DFT results

[DD-r2SCAN] wurtzite ZnO (P6_3mc, no. 186), tellurium replacing oxygen, net spin 0 μB at charge +4 and 1 μB at charge +3, in a metastable form at charge +3 (remark: the same atoms are lower as another defect; a lower electronic state was found; one charge is never the lowest (negative U); an unsure charge correction; one vibration describes it poorly; such values missed their lab check): Huang–Rhys factor S for relaxation in charge state +4 from the geometry of charge state +3 = 48, ħΩ (charge +4, +4/+3 configuration coordinate) = 38 meV, Huang–Rhys factor S for relaxation in charge state +3 from the geometry of charge state +4 = 48, ħΩ (charge +3, +4/+3 configuration coordinate) = 26 meV, 0 K emission peak width (FWHM) for capture of a CBM electron by the +4 charge state = 0.35 eV
[DD-r2SCAN] α-quartz SiO2 (P3_221, no. 154), complex of magnesium replacing silicon and phosphorus replacing silicon, net spin 0 μB at charge +1 and 1 μB at charge 0, in a metastable form at charge 0 (remark: it has rearranged away from the named sites; a lower electronic state was found; one vibration describes it poorly; such values missed their lab check): Huang–Rhys factor S for relaxation in charge state +1 from the geometry of charge state 0 = 64, ħΩ (charge +1, +1/0 configuration coordinate) = 54 meV, Huang–Rhys factor S for relaxation in charge state 0 from the geometry of charge state +1 = 250, ħΩ (charge 0, +1/0 configuration coordinate) = 24 meV, 0 K emission peak width (FWHM) for capture of a CBM electron by the +1 charge state = 1.06 eV
[HSE] baddeleyite (ZrO2), carbon replacing oxygen, on the O site with 4 Zr neighbours at a mean 2.21 Å, net spin 0 μB at charge 0 and 1 μB at charge -1, in a metastable form at charge 0 (remark: one charge is never the lowest (negative U); a lower electronic state was found; one vibration describes it poorly; such values missed their lab check): Huang–Rhys factor S for relaxation in charge state 0 from the geometry of charge state -1 = 31, ħΩ (charge 0, 0/-1 configuration coordinate) = 50 meV, ħΩ (charge -1, 0/-1 configuration coordinate) = 38 meV
[HISS] β-Ga2O3, complex of calcium replacing gallium and a vacant oxygen site, on the O site with 3 Ga neighbours at a mean 1.91 Å and the Ga site with 6 O neighbours at a mean 2.00 Å, net spin 0 μB at charge +1 and 1 μB at charge 0 (remark: one charge is never the lowest (negative U); one vibration describes it poorly; such values missed their lab check): Huang–Rhys factor S for relaxation in charge state +1 from the geometry of charge state 0 = 110, ħΩ (charge +1, +1/0 configuration coordinate) = 18 meV, ħΩ (charge 0, +1/0 configuration coordinate) = 25 meV
[HISS] monoclinic HfO2, complex of aluminum replacing hafnium and aluminum replacing hafnium, net spin 0 μB at charge 0 and 1 μB at charge -1, in a metastable form at charge -1 (remark: a lower electronic state was found; one charge is never the lowest (negative U); one vibration describes it poorly; such values missed their lab check): Huang–Rhys factor S for relaxation in charge state 0 from the geometry of charge state -1 = 62, ħΩ (charge 0, 0/-1 configuration coordinate) = 66 meV, ħΩ (charge -1, 0/-1 configuration coordinate) = 29 meV